First-principles data

[rev-vdW-DF2] reaction 7 Al(C2H5)3(g) + ZrCl4(g) → ZrAl3(s) + 4 Al(C2H5)2Cl(g) + 13 C2H4(g) + 13/2 H2(g) (remark: this method missed its lab check, putting depositions too far uphill): E_elec(products) − E_elec(reactants) = 10.20 eV, Gibbs free energy of reaction at 200 °C and 1 bar partial pressure of each gas = -0.98 eV, Gibbs free energy of reaction at 300 °C and 1 bar partial pressure of each gas = -2.94 eV, Gibbs free energy of reaction at 400 °C and 1 bar partial pressure of each gas = -4.88 eV
[DFT (PBEsol)] Co in P63/mmc, in hydrostatic tension (remark: past the first instability in PBEsol): Co–Co bond length (most elongated bond, mean linear strain ε = 8%) = 2.637 Å, Co–Co bond length (most elongated bond, mean linear strain ε = 10%) = 2.686 Å, Co–Co bond length (most elongated bond, mean linear strain ε = 12%) = 2.736 Å, Co–Co bond length (most elongated bond, mean linear strain ε = 14%) = 2.786 Å, Co–Co bond length (most elongated bond, mean linear strain ε = 16%) = 2.837 Å, Co–Co bond length (most elongated bond, mean linear strain ε = 18%) = 2.887 Å
[hybrid DFT (HSE06)] Ge, substitutional P atom paired with a substitutional Sb atom, net spin 1 μB at charge +1 and 0 μB at charge 0 (remark: one charge is never the lowest (negative U); it has rearranged away from the named sites; the pair isn't bound at some charges; one vibration describes it poorly; from an extrapolated curve; such values missed their lab check): Huang-Rhys parameter for charge state +1, from the relaxed geometry of charge state 0 = 45, Huang-Rhys parameter for charge state 0, from the relaxed geometry of charge state +1 = 27
[DFT (r2SCAN)] amorphous In-Ga-Zn-O (In:Ga:Zn = 2:1:2), O atom (bonded to 2 In and 2 Zn; 3.04 Å from the defect) at an O vacancy holding one H (charge -1; as H on metal; the missing O was bonded to 1 In, 1 Ga and 1 Zn; nearest metals Ga at 1.5 Å, Zn at 1.9 Å, In at 2.0 Å, Zn at 3.4 Å and Zn at 3.7 Å) (remark: such values missed their lab check; a learned potential made the glass; it may ionize in a larger cell; metals trap two of the electrons, and in HSE06 such forms are almost never as stable as charge +1; the sign means little, as η is near 1): NQCC C_Q for ¹⁷O = 2.04 MHz, asymmetry ηQ of the quadrupole coupling tensor = 0.95
[DFT (r2SCAN)] sinoite (Si2N2O), Al dopant on a Si site paired with a vacancy on the N sublattice, in its lowest form at each charge (remark: not checked against measurements): Ω_rel at q = 0 = -0.4 Å^3, strain derivative of the formation energy in charge state 0 under tensile biaxial strain in the (001) plane = -33 meV/%, strain derivative of the defect formation energy under uniaxial tension along [100], charge state 0 = -27 meV/%
[ωB97M-V//PBE0-D3(BJ)] gas-phase reaction [Ga(CF3)3]2 → 2 Ga(CF3)3: ΔG (298 K, 1 bar) = 33 kJ/mol, ΔG (500 K, 1 bar) = -8 kJ/mol, ΔG (700 K, 1 bar) = -47 kJ/mol
[HISS] Si_Al near the a-Al2O3/a-SiO2 interface, 1.0 Å into the amorphous Al2O3 from interface 2, at a site bonded to 4 O, Fermi level at the VBM of amorphous Al2O3, against Si and fcc Al (remark: one site in one model; a hybrid's energy for a metal is a doubtful reference; not checked against measurements): formation energy of the +1 charge state = -2.74 eV, formation energy of the 0 charge state = 3.97 eV, formation energy of the -1 charge state = 9.93 eV
[transition-state theory on ωB97M-V//r²SCAN+rVV10] OH-covered SiO2 (101) surface (α-cristobalite model) with 4.9 (Si-O)3Si-OH groups per nm², etch step (*CH2)SiF2(CH3) + HF(g) + H2O(g) → *CH3 + H2O(g) + SiF3(CH3)(g) (HF breaking the last Si-C back bond, with H2O as the proton's relay), 1.63 nm² cell (remark: r2SCAN+rVV10 missed its lab check on barriers): log10 of the rate coefficient in s⁻¹ for crossing the activation barrier from the adsorbed state, 25 °C = -21.3, log10 of the rate coefficient in s⁻¹ for crossing the activation barrier from the adsorbed state, 250 °C = -7.1, log10 of the rate coefficient in s⁻¹ for crossing the activation barrier from the adsorbed state, 600 °C = 0.5
[ωB97M(2) with measured sublimation enthalpies] overall reaction NiCl2(g) + HCHO(g) = Ni(s) + CO(g) + 2HCl(g) (remark: the same calculation in ωB97M-V missed its lab check): enthalpy change of the reaction at 298 K = -1.05 eV
[r²SCAN+rVV10] isolated Bi adatom at a close-packed step edge of Cu(100) (remark: this method missed its lab check on metal adatoms): atomic adsorption energy at the ascending step edge, relative to the free atom (negative if bound) = -3.806 eV
[DFT (r2SCAN)] amorphous In-Ga-Zn oxide (In:Ga:Zn = 1:2:1), 12 non-hydroxyl O atoms (those within 4 Å of the defect) at interstitial H (charge +1; as a hydroxyl; nearest metals Ga at 2.4 Å, Ga at 2.8 Å, Ga at 2.8 Å, Zn at 2.8 Å and Ga at 2.9 Å) (remark: not checked against measurements; a learned potential made the glass; includes a lasting rearrangement of the glass; without the cell's charged background, about 0.2 eV higher per unit of positive charge): site-averaged initial-state O 1s CLBE shift relative to the same sites without the defect = 0.08 eV
[RPBE on rescaled r²SCAN geometries] Nb in Im-3m, freestanding 0.7 nm thick membrane with (110) surface orientation, made, 3 atomic layers, with 6.4 N atoms/nm² adsorbed in an ordered layer on the top face, 300 K, current along [1-1-1] (remark: not checked against measurements): conductance per unit width in the ballistic limit = 8.76 G₀/nm, ballistic conductance per unit cross-sectional area = 0.958 ×10¹⁵ S/m², ballistic G/A as a fraction of the bulk value = 0.522, σ/σ_bulk (same constant τ) = 0.348, ballistic conductance relative to the clean film along the same crystal direction = 0.672
[DFT (r2SCAN)] an extra Pt atom in amorphous Ru50Ti50, relaxed from the largest voids, mean over sites (remark: a learned potential made the glass): Bader charge of Pt at the transition state of the easiest hop = -1.46 e, Bader atomic volume of Pt at the saddle point of the lowest-barrier jump = 22.1 Å^3, magnetic moment on Pt at the transition state for the lowest-energy-barrier hop = 0 Bohr magnetons, Pt nearest-neighbor distance in the transition state of the easiest hop = 2.44 Å
[r²SCAN with a full core hole] a-InGaZnO4 (low density, 5.24 g/cc), O atom (neighbours Zn at 1.99 Å (which has 4 O), Zn at 2.08 Å (4 O), In at 2.10 Å (5 O), In at 2.19 Å (6 O)), defect-free, quenched sample 6, 1 eV broadening, energy scale calibrated to ZnO's measured peak (remark: such values missed their lab check; a learned potential made the glass): photon energy at which the O K-edge absorption cross section first reaches 0.25 Mb = 532.03 eV, absorption-weighted mean photon energy ⟨E⟩ at the O K edge from 528 to 548 eV = 538.35 eV, O K-edge XAS peak position (1st of 2 peaks) = 534.4 eV, O K-edge XAS peak position (peak 2 of 2) = 538.8 eV
[B2GP-PLYP-D3(BJ)//ωB97X-D3(BJ)] gas-phase dissociation MnCp(CO)2(CNMe) → MnCp(CO)2 + CNMe, CNMe: methyl isocyanide (remark: not checked against measurements; the double hybrid and the other functionals disagree; a ground state's spin is unsure; spin-contaminated): bond dissociation energy (BDE) at 0 K = 3.23 eV
[TASK on r²SCAN+rVV10 geometries] heavily Si-doped γ-InSe (R3m), [Si] = 5.3×10²⁰ cm⁻³ (3.12% of In sites), bulk layered crystal, periodic array of neutral dopants, site beside 3 Se and 1 In (in its layer's upper half, along z), at the undoped r2SCAN+rVV10 lattice, site symmetry 3m, no spin-orbit coupling (remark: the same calculation in HSE06 missed its lab check; another form is close in energy, and other methods may prefer it): Burstein–Moss shift of the undoped host at the same electron concentration in the rigid-band approximation = 0.831 eV, m*_opt (undoped host, rigid bands, same electron concentration) = 0.398 mₑ, unscreened ħω_p (undoped host, rigid bands, same electron concentration) = 1.36 eV
[rev-vdW-DF2] CH3N(CH3)CH2C(CH3)O adsorbed on Al/Cu-terminated η2-CuAl(001) (axes b < c < a) (remark: this method missed its lab check): ΔE_ads (negative for stable adsorption) = -2.81 eV, ΔEf [CH4(g)/H2O(g)/NH3(g)/H2(g) reference] = 2.61 eV
[binary-encounter-Bethe (BEB) theory on Hartree-Fock orbitals with an ωB97M-V threshold] gaseous C6H5Br, name: bromobenzene (remark: this method missed its lab check): peak electron-impact total ionization cross section (TICS) = 15.9 Å²
[hybrid DFT (HSE06)] beta-Ga2O3 in C2/m, Hg on Ga's site, charge 0, spin 1/2, on the Ga site with 6 O at a mean 2.00 Å, about C1 symmetry, nucleus: Ga with 4 O at 1.83 to 1.85 Å, 3.32 Å from the atom with the most spin (remark: the isotropic part lacks core polarization): ⁶⁹Ga A-tensor eigenvalue of least magnitude = -25.2 MHz, ⁶⁹Ga principal hyperfine coupling constant (second largest in magnitude) = -29.6 MHz, largest-magnitude principal value of the ⁶⁹Ga hyperfine tensor = -30.1 MHz
[PBEsol on HSE06 geometries] polar orthorhombic HfO2 in Pca21, C dopant on an O site paired with a C dopant on an O site, charge -1, spin 1/2, on the O site with 4 Hf at a mean 2.18 Å and the O site with 4 Hf at a mean 2.18 Å, about C1 symmetry, nucleus: Hf with 6 O at 2.04 to 2.26 Å and 1 C at 2.45 Å, 3.55 Å from the atom with the most spin, mean of 2 alike (remark: the electron may be partly the host's own): N↑ − N↓ in the atom's Voronoi cell = 0.069 electrons
[LC-ωPBE-D3(BJ)/SMD//B3LYP-D4] the aqueous cleavage of the In-O bond of InF2(H2O)-OIn(OH)2(H2O) (a cluster model of In2O3) by HCl, 3 further explicit waters, etchant at 1 mol/L, its parts already together, a path on which the metal first binds the new group (remark: this method missed its lab check; the change with temperature is unreliable; the metal has fewer neighbors than in many solids, so may react far more easily than its film; the metal may hold too few waters; ωB97M-V's barriers on metals are below measured ones; forms with a further bridge, which can be much lower, were left out): log₁₀(k_TST/s⁻¹) per bond (80 °C, [preassociated etchant] = 1 M) = 7.4
[DFT (r2SCAN)] TaB2 in P6/mmm, interstitial Cr diffusion: Cr magnetic moment in the lowest-energy configuration = 0 Bohr magnetons, ground-state relaxation volume = 20.3 Å^3, minimum Cr-B distance in the ground state = 1.94 Å
[r²SCAN on HSE06 geometries] β-Si3N4 in P63/m, P on Si's site next to Ti on Si's site, charge 0, spin 1/2, about C1 symmetry, nucleus: N with 3 Si at 1.74 to 1.76 Å, 3.16 Å from the atom with the most spin (remark: in a test radical the isotropic part was over 25% off the all-electron value): isotropic hyperfine parameter A_iso of ¹⁴N = 8.13 MHz, nitrogen-14 anisotropic hyperfine parameter (A∥ − a)/2 = 0.70 MHz
[r²SCAN+rVV10] w-AlN(0001) parallel-plate capacitor (WSi2(110) plates, shorted, V = 0), 8 cation planes thick, tetragonal WSi2 strained to fit the film, abrupt single-domain model, polarized from bottom to top, with one N moved from the film's outermost layer into the electrode at the top interface, one per 75 Å², neutral cell (remark: not checked against measurements; an electrode reconstructed): ΔE for N transfer (film → electrode) = 4.65 eV, defect-to-bottom-electrode electron transfer (Bader, electrode atoms only) = 0.04, electron donation from the defect to the top electrode (TE) atoms by Bader partitioning = -1.80, Bader atomic charge of the relocated N = -1.96 e, d_pen of the moved N past the electrode's first metal plane = 0.80 Å
[r²SCAN+rVV10] a shorted capacitor of wurtzite AlN (0001) between Ti-ended TiN(111) electrodes, 8 cation planes thick, rock-salt TiN strained to fit the film, abrupt single-domain model, with 1 N added for each outermost cation at its top interface, polarized away from the top interface (remark: not checked against measurements; an electrode reconstructed): Ez in the film (+z along the out-of-plane polarization) = -6.9 MV/cm
[RPBE//rev-vdW-DF2] reaction TiCpCl3(g) + 7/2 SiHCl3(g) + 6 H2(g) → TiSi2(s) + 3/2 SiCl2(g) + 5/2 C2H4(g) + 21/2 HCl(g) (remark: this method missed its lab check, putting depositions too far uphill): E_elec(products) − E_elec(reactants) = 9.77 eV, Gibbs free energy of reaction at 200 °C and 1 bar partial pressure of each gas = 6.76 eV, Gibbs free energy of reaction at 300 °C and 1 bar partial pressure of each gas = 6.09 eV, Gibbs free energy of reaction at 400 °C and 1 bar partial pressure of each gas = 5.44 eV
[transition-state theory on r²SCAN+rVV10] (111) surface of iridium carrying 8.8 F per nm² on the terrace, etch step *IrF5 + *F → IrF6(g) (the Ir is an adatom, and takes F from the terrace), 1.02 nm² cell (remark: not checked against measurements; a lower path may exist; a structure isn't fully relaxed; its electronic state is in doubt; the path was followed in a higher electronic state; the products lie above the transition state): log10 k for crossing the barrier at 25 °C (k in s⁻¹) = -15.5, log10 k for crossing the barrier at 250 °C (k in s⁻¹) = -3.2, log10 k for crossing the barrier at 600 °C (k in s⁻¹) = 3.3
[rev-vdW-DF2//r²SCAN+rVV10] bare Pd(111), reaction NH3 → NH2* + H* (dissociative adsorption), 1.05 nm² cell (remark: not checked against measurements; its electronic state is in doubt): E_ads of the unreacted molecule (negative = bound) = -0.98 eV, energy of the product relative to the separated reactants = -0.58 eV
[LAK + Boltzmann transport with a constant mean free path] La3Cd2As6 in C2/m, r2SCAN structure, axes b < c < a (remark: the same calculation in r2SCAN missed its lab check; the mean Hall coefficient's sign depends on the scattering that is assumed; so anisotropic that a polycrystal's value can lie far from the mean; numerically unsure, as it hardly conducts in one direction): ordinary RH at 295 K (low-field limit, directional average, negative if electron-like) = -17.9 ×10⁻¹⁰ m³/C
[r²SCAN-D4/SMD//B3LYP-D4] the aqueous cleavage of the Si-N bond of Si(OH)3-N(CH3)SiH3 (a cluster model of SiCN) by water, 3 further explicit waters, in pure water, associative path (remark: this method missed its lab check): Gibbs energy change ΔG for forming the prereaction complex from the separated reactants at 25 °C = 6.1 kJ/mol, relative Gibbs energy of the intermediate adduct (25 °C, separated reactants taken as zero) = 68.0 kJ/mol, relative Gibbs energy of TS2 at 25 °C (Si-N cleavage and 3 H transfers, separated reactants set to zero) = 69.9 kJ/mol, Gibbs free energy of the product complex relative to the separated reactants at 25 °C = -32.0 kJ/mol
[rev-vdW-DF2//r²SCAN+rVV10] Si0.5Ge0.5(100)-(2×1), with one Cl on each dimer atom, etch step (*Si)2GeCl2 + HCl(g) → (*Si)GeCl3 + *SiH (HCl breaking the Ge-Si back bond; once the site has reacted with 1 HCl), at the Ge that starts bonded to Cl at 2.17, Cl at 2.19, Si at 2.41 and Si at 2.43 Å, whose 2.43 Å bond breaks, 1.22 nm² cell (remark: not checked against measurements; includes the strain of a crowded layer; one random arrangement of the alloy): adsorption energy ΔE_ads of the unreacted species (more negative = more strongly bound) = -0.19 eV, E(product) − E(separated reactants) = -0.38 eV
[DFT (r2SCAN)] a-In-Ga-O (cation ratio In:Ga = 1:5), Ga atom (bonded to 5 O; 3.41 Å from the defect) at interstitial H (charge -1; as a hydroxyl; nearest metals Ga at 2.4 Å, Ga at 2.7 Å, In at 2.7 Å, Ga at 2.8 Å and In at 3.2 Å) (remark: not checked against measurements; a learned potential made the glass; it may ionize in a larger cell; metals trap two of the electrons, and in HSE06 such forms are almost never as stable as charge +1; without the cell's charged background, about 0.2 eV higher per unit of positive charge; with the core hole its sign may differ): initial-state Ga 1s core-level binding energy shift relative to the Ga average in the defect-free film = 0.04 eV, initial-state contribution to the Ga 1s binding energy shift, referenced to the same atom with no defect present = -0.17 eV